crystal, symmetry, case, functional, remark, energy of substitution [eV]
rhombohedral SbBr3, R-3, "Sn_Sb, substituted fraction x = 1/8", PBE+D3(BJ), -, -0.06
KO3Br, R3m, "Na substituting for K, 1 in 7", r²SCAN, -, 0.62
cubic Zr3TiC4, Pm-3m, "Cl_C (next to 6 Zr), substituted fraction x = 1/16", GGA-PBEsol, -, 0.24
trigonal In2GaSb3, P3m1, "Zn_In (site 1 of 2), substituted fraction x = 1/8", GGA-PBEsol, -, 0.22
rhombohedral NaLiNb2O6, R3, "Pb_Li, substituted fraction x = 1/4", PET-OMat-S (machine-learned potential), -, 2.49
orthorhombic SiC, Imm2, "Ga_Si (site 2 of 3), substituted fraction x = 1/15", GGA-PBE, -, 0.95
trigonal NbMoCN, P3m1, "W_Nb, substituted fraction x = 1/9", WC, doubtful: it includes the strain energy of another functional's geometry, 0.75
Hf2CN, P2/m, "H substituting for N (site 1 of 2), 1 in 6", SevenNet-0 (machine-learned potential), -, 2.92
trigonal Ga3PAs2, P3m1, "N_P, substituted fraction x = 1/4", GGA-PBE, doubtful, 1.54
Sc4S3Se3, -, "Pb substituting for Sc (next to 4 S and 2 Se) in a sheet, 1 in 8", SCAN, doubtful: it includes the strain energy of another functional's geometry, 4.75
monoclinic Pt4Ni4Ge3Si5, Pm, "Co_Ni (next to 4 Pt and 6 Si), substituted fraction x = 1/8", MACE-MPA-0 (machine-learned potential), -, -0.12
rhombohedral Bi2AlFeO6, R3, "Cd_Fe, substituted fraction x = 1/4", GGA-PBE, not the ground state; doubtful: it includes the strain energy of another functional's geometry, 1.95
orthorhombic Sr3Sn2O7, Cmcm, "Nb_Sn, substituted fraction x = 1/4", BLYP, doubtful, -4.30
Ag3Pb3AuSb, Pmm2, "Zn substituting for Sb, 1 in 4", GGA-PBEsol, doubtful, 0.02
Ga2AsSb, P3m1, "Ge substituting for Sb, 1 in 9", optB86b-vdW, doubtful: it includes the strain energy of another functional's geometry, 0.28
trigonal Ga4TeSSe2, P3m1, "I_S, substituted fraction x = 1/4", PET-OMat-S (machine-learned potential), doubtful: it includes the strain energy of another functional's geometry, 0.78
Ge2Si3, Cm, "P substituting for Si (site 4 of 6), 1 in 18", PET-OMAD-S (machine-learned potential), -, 0.22
trigonal Sc2Ge2Te5, P-3m1, "As_Te (next to 6 Ge), substituted fraction x = 1/20", MACE-MPA-0 (machine-learned potential), doubtful: it includes the strain energy of another functional's geometry, 0.37
trigonal SnSi5C6, P3m1, "N_C (site 1 of 6), substituted fraction x = 1/18", GGA-PBE, -, 0.05
InCu3O2, R-3m, "Hg substituting for In, 1 in 4", PET-OMat-S (machine-learned potential), -, 0.42
monoclinic SbAs7, Pm, "P_As (site 7 of 7), substituted fraction x = 1/28", LDA, doubtful: it includes the strain energy of another functional's geometry, 0.16
SnO2, Cmmm, "Bi substituting for Sn (site 2 of 2), under +1% of biaxial strain in the (110) plane, 1 in 8", GGA-PBEsol, -, 2.60
Li3Pb, Fm-3m, "Bi substituting for Pb, 1 in 8", r²SCAN, doubtful: it includes the strain energy of another functional's geometry, -0.79
tetragonal GeSiO4, I41md, "Ga_Ge, substituted fraction x = 1/6", GGA-PBEsol, -, 1.31
monoclinic Al4Hf2C5, C2/m, "Ta_Hf, substituted fraction x = 1/6", GGA-PBE, -, 0.72
Ge3Si3N8, P-6, "O substituting for N (next to 1 Ge and 2 Si), 1 in 24", WC, doubtful: it includes the strain energy of another functional's geometry, 0.02
triclinic SnSi2CGe2, P1, "Al_Sn (next to 2 C and 2 Ge), substituted fraction x = 1/6", r²SCAN, -, -1.18
rhombohedral Al5P4As, R3m, "Se_As, substituted fraction x = 1/4", LDA, -, 0.08
trigonal Sn3SeTe2, P-3m1, "Br_Se, substituted fraction x = 1/4", LDA, -, 0.07
trigonal WSSe, P3m1, "Sb_Se (site 2 of 4), substituted fraction x = 1/12", r²SCAN+D3(BJ), doubtful: it includes the strain energy of another functional's geometry, 2.45
C, -, "N_C in a sheet, substituted fraction x = 1/54", PET-OMAD-S+D3(BJ) (machine-learned potential), -, 0.08
rhombohedral PbCdTe2, R3m, "Au_Cd, substituted fraction x = 1/7", PET-OMAD-S+D3(BJ) (machine-learned potential), -, 0.81